Calculated properties

Crystal & System & Theory & Remark & Result \\
\hline
near-interface H interstitial in the o-HfO2(100)/a-SiO2 stack & 4.0 Å on the HfO2 (orthorhombic) side of interface 2, bonded to 1 oxygen at charge +1 but to 3 hafnium at charge -2 & HSE06 & one site in one model; one charge is only metastable; its depth differs with its charge; this method missed its lab check; includes rebonding & vertical -2→-1 CTL above the VBM of o-HfO2 4.34 eV; reorganization energy in the final charge state, q = -2 → -1 1.84 eV; 1D configuration coordinate offset ΔQ, charge states -1/-2 7.0 amu^½ Å \\
an O vacancy near the interface of orthorhombic HfO2(100) on amorphous Al2O3 & 1.9 Å into the amorphous Al2O3 from interface 2, at a site bonded to 3 Al & HSE06 & one site in one model; a metastable level; not converged with the cell's size; a lower structure may be missing; this method missed its lab check; includes rebonding & vertical +1→+2 CTL above the VBM of o-HfO2 0.92 eV; reorganization energy in the final charge state, q = +1 → +2 3.56 eV; 1D configuration coordinate offset ΔQ, charge states +2/+1 17.0 amu^½ Å \\